| Crystal | Case | Functional | Remark | Vacancy–Ir NN distance in the optimized structure [Å] |
|---|---|---|---|---|
| (0001)-oriented wurtzite AlN between short-circuited (110)-oriented IrAl electrodes | 8 cation planes thick, CsCl-type IrAl strained to fit the film, abrupt single-domain model, polarized from bottom to top, with one N moved from the film's outermost layer into the electrode at the bottom interface, one per 83 Å², neutral cell | r2SCAN+rVV10 | not checked against measurements; the electrode is strained by up to 5.8%; an electrode reconstructed; the defect may be spread over several sites | 1.21 |